* single interstitial Zn atom in a-InGaZnO4, net charge +2, mean of the cells: HSE06 on r2SCAN geometries (remark: not checked against measurements; a learned potential made the glass; a lower path may be missing) barrier to diffuse 10 Å from its lowest-energy site 2.01 eV
* single Cu impurity atom in glassy SiOₓ with x = 1.75, net charge +1, mean of the cells: r2SCAN+rVV10 on r2SCAN geometries (remark: not checked against measurements; the glass is a bond-switching model) barrier to diffuse 10 Å from its lowest-energy site 0.83 eV
* interstitial Al atom in fluorinated silicate glass (SiOF) containing 7% F, net charge 0, mean of the cells: DD-PBE0 on r2SCAN geometries (remark: not checked against measurements; the glass is a bond-switching model; charge or spin leaves the guest in some cells) barrier to diffuse 10 Å from its lowest-energy site 2.72 eV
* single interstitial Ca atom in a-Si3N4, net charge 0, mean of the cells: r2SCAN (remark: not checked against measurements; a learned potential made the glass; the guest binds to a flaw of the glass in some cells; an electronic state is unsure; a lower path may be missing) barrier to diffuse 10 Å from its lowest-energy site 5.19 eV
* an extra Zn atom in amorphous Si3N4, charge 0, mean over cells: HSE06 on r2SCAN geometries (remark: not checked against measurements; a learned potential made the glass; the guest binds to a flaw of the glass in some cells; a lower path may be missing) barrier to diffuse 10 Å from its lowest-energy site 3.54 eV
* single interstitial Mn atom in a-SiO2, net charge +1, mean of the cells: PBEsol on r2SCAN geometries (remark: the same calculation in r2SCAN missed its lab check; a learned potential made the glass; an electronic state is unsure) barrier to diffuse 10 Å from its lowest-energy site 0.52 eV
* an extra Li atom in amorphous TiO2, charge +1, mean over cells: PBEsol on r2SCAN geometries (remark: not checked against measurements; a learned potential made the glass) barrier to diffuse 10 Å from its lowest-energy site 1.22 eV
* an extra Na atom in organosilicate glass (SiCOH) with one methyl group to three Si, charge +1, mean over cells: r2SCAN+rVV10 on r2SCAN geometries (remark: not checked against measurements; the glass is a bond-switching model) barrier to diffuse 10 Å from its lowest-energy site 0.60 eV
* an extra Cu atom in borophosphosilicate glass with three B and two P to 14 Si, charge +1, mean over cells: r2SCAN (remark: not checked against measurements; the glass is a bond-switching model; a lower path may be missing) barrier to diffuse 10 Å from its lowest-energy site 1.72 eV
* an extra Co atom in hydrogenated amorphous silicon carbonitride (SiCN:H) with 39% H, charge +1, mean over cells: HSE06 on r2SCAN geometries (remark: not checked against measurements; the glass is a bond-switching model) barrier to diffuse 10 Å from its lowest-energy site 1.58 eV
* K atom inserted into amorphous SiOCN containing 11% H, net charge +1, mean of the cells: PBEsol on r2SCAN geometries (remark: not checked against measurements; the glass is a bond-switching model) barrier to diffuse 10 Å from its lowest-energy site 1.02 eV
* single interstitial Cu atom in a-GeO2, net charge 0, mean of the cells: PBEsol on r2SCAN geometries (remark: not checked against measurements; a learned potential made the glass) barrier to diffuse 10 Å from its lowest-energy site 1.26 eV
* single interstitial Na atom in a-CaMgSi2O6, net charge +1, mean of the cells: DD-PBE0 on r2SCAN geometries (remark: not checked against measurements; a learned potential made the glass) barrier to diffuse 10 Å from its lowest-energy site 1.84 eV
* interstitial Rh solute atom in hydrogen-containing amorphous silicon nitride (SiN:H, 20% H), net charge 0, mean of the cells: r2SCAN+rVV10 on r2SCAN geometries (remark: not checked against measurements; the glass is a bond-switching model; the guest binds to a flaw of the glass in some cells) barrier to diffuse 10 Å from its lowest-energy site 2.32 eV
* an extra Sn atom in amorphous AlN, charge +1, mean over cells: r2SCAN+rVV10 on r2SCAN geometries (remark: not checked against measurements; a learned potential made the glass; charge or spin leaves the guest in some cells) barrier to diffuse 10 Å from its lowest-energy site 4.60 eV
* an extra Co atom in porous organosilicate glass (SiCOH) with two methyl groups to three Si, charge 0, mean over cells: DD-PBE0 on r2SCAN geometries (remark: not checked against measurements; the glass is a bond-switching model; charge or spin leaves the guest in some cells; a saddle is unconfirmed; a lower path may be missing; an electronic state is unsure) barrier to diffuse 10 Å from its lowest-energy site 2.72 eV
* one Na interstitial in phosphorus-doped silica glass with one P per eight Si, net charge +1, mean of the cells: DD-PBE0 on r2SCAN geometries (remark: not checked against measurements; the glass is a bond-switching model) barrier to diffuse 10 Å from its lowest-energy site 0.95 eV
* single interstitial Rb atom in a-Al2O3, net charge +1, mean of the cells: r2SCAN (remark: not checked against measurements; a learned potential made the glass; a lower path may be missing) barrier to diffuse 10 Å from its lowest-energy site 4.91 eV
* single interstitial Cu atom in a-LaAlO3, net charge +1, mean of the cells: PBEsol on r2SCAN geometries (remark: not checked against measurements; a learned potential made the glass) barrier to diffuse 10 Å from its lowest-energy site 1.53 eV
* single interstitial Zn atom in a-LaAlO3, net charge +2, mean of the cells: PBEsol on r2SCAN geometries (remark: not checked against measurements; a learned potential made the glass; a lower path may be missing) barrier to diffuse 10 Å from its lowest-energy site 2.13 eV
* interstitial Li solute atom in hydrogen-containing amorphous silicon nitride (SiN:H, 20% H), net charge 0, mean of the cells: HSE06 on r2SCAN geometries (remark: not checked against measurements; the glass is a bond-switching model; charge or spin leaves the guest in some cells; the guest binds to a flaw of the glass in some cells) barrier to diffuse 10 Å from its lowest-energy site 1.16 eV
* single La impurity atom in glassy SiOₓ with x = 1.5, net charge +1, mean of the cells: r2SCAN (remark: not checked against measurements; the glass is a bond-switching model; may be too low, as a lower state was found) barrier to diffuse 10 Å from its lowest-energy site 1.96 eV
* an extra Li atom in amorphous LaAlO3, charge +1, mean over cells: PBEsol on r2SCAN geometries (remark: not checked against measurements; a learned potential made the glass) barrier to diffuse 10 Å from its lowest-energy site 1.50 eV
* isolated Li atom dissolved in borosilicate glass (B/Si = 4/15), net charge +1, mean of the cells: r2SCAN (remark: not checked against measurements; the glass is a bond-switching model) barrier to diffuse 10 Å from its lowest-energy site 0.64 eV